First-principles data

crystal	system	theory	remark	result
isolated slab with 6 metal-atom layers built from bulk ferroelectric Pca21 HfO2 in the (010) orientation	polar axis ∥ c, surface O-to-Cl exchange (2 Cl per O) at a coverage of 1 exchanged O per 26 Å² on each face	r2SCAN+rVV10	not checked against measurements; the bare film is only metastable	E(products) − E(reactants) per O replaced by 2 Cl when the clean slab reacts with HCl and liberates H2O -1.657 eV; Δ(E_vac − E_VBM) relative to the bare film (bulk VBM, mean of the two faces) 1.06 eV
near-interface O vacancy in GeO2/Ge(110)	site in the amorphous GeO2 film, 0.6 Å off interface 1, CN = 2 (Ge)	DFT-r2SCAN	one site in one model; one charge is only metastable; the same calculation in HSE06 missed its lab check	(+1/0) charge transition level above the Ge VBM -1.06 eV
β-Si3N4(0001) with NH2 and NH coverages of 6.0 and 6.0 nm⁻²	band of the free N-H stretch of hydrogen-bonded NH2 bonded to Hf and Si (the lower in wavenumber of 2 such; one mode per cell) at the reacting site before the step N-H* + N-Hf(NH2)3* → (N)2Hf(NH2)2* + NH3 (earlier: HfCl4 binds at N-H and loses Cl as HCl, then NH3 replaces the grafted group's Cl with NH2, releasing HCl (three times)), lateral cell size 1.5 nm²	rev-vdW-DF2	such values missed their lab check in r2SCAN+rVV10	ν̃_harm 3365 cm^-1
the reactant complex of the gas-phase oxidative addition RhCl(CO) + HBr → RhHBrCl(CO)	triplet	PBE0-D3(BJ)//ωB97X-D3(BJ)	not checked against measurements	enthalpy minus the summed enthalpies of the isolated reactants, all at 298 K -48.8 kJ/mol